Calculated properties

According to transition-state theory on optB88-vdW//r²SCAN+rVV10, the reaction RuO4 → RuO3* + O* at a full inhibitor layer of benzotriazole (bound by benzotriazole → C6H4N3* + ½ H2; 5.0 per nm²), less one molecule per cell, on clean TiN(100) surface (1.78 nm² cell, gas at 10 Pa) (remark: not checked against measurements; from a constrained structure, not a true saddle; the rate leaves out the wait in a deeper state, so may be far too fast; the top may be a constrained point on the way into the layer; with estimated vibrations) has a log10 of the reverse rate constant in s⁻¹ (250 °C) of -29.2 and a log10 of the reaction probability per collision (250 °C) of -7.2.

At the transition-state theory on optB88-vdW//r²SCAN+rVV10 level, the reaction HfCp(NMe2)3 → C11H22HfN3* + H* (by C-H scission; HfCp(NMe2)3 = (cyclopentadienyl)tris(dimethylamido)hafnium) at a full inhibitor layer of trimethylamine (bound by NMe3 → C3H8N* + ½ H2; 3.4 per nm²) on bare W(110) (1.48 nm² cell, gas at 10 Pa) (remark: not checked against measurements; a product has no bond to the surface, and might desorb; the inhibitors move aside, over an unknown barrier; with estimated vibrations) shows a log10 of the reverse rate constant in s⁻¹ (250 °C) of 9.3.

According to transition-state theory on rev-vdW-DF2//r²SCAN+rVV10, the reaction [C4H9S]* + MoCl5 → Cl* + [C4H9S]MoCl4 at a full inhibitor layer of butanethiol (bound by BuSH + OH* → C4H9S* + H2O; 3.3 per nm²) on OH-terminated amorphous HfO2 (6.7 OH nm⁻²) (1.19 nm² cell, gas at 10 Pa) (remark: not checked against measurements; an unconfirmed saddle; in the adsorbed product the ligand only bridges to the surface; one patch of a glass that a learned potential made; with estimated vibrations) has a log10 of the reverse rate constant in s⁻¹ (400 °C) of 8.6.